Computed values

At the one-shot HSE06 on r²SCAN+rVV10 orbitals and geometries level, a free-standing (001) film of 6 cation layers cut from anatase (I41/amd) TiO2 (2×2 cell, with 1 NH3 taken up on each face per 57 Å² cell) (remark: not checked against measurements; these methods wrongly put other TiO2 phases below rutile) shows a formation energy from bulk rutile (P42/mnm) and free NH₃ molecules at 0 K of 137.3 meV per cation and an E_bulk(parent crystal) − E_bulk(rutile, P42/mnm) of -90.5 meV per cation.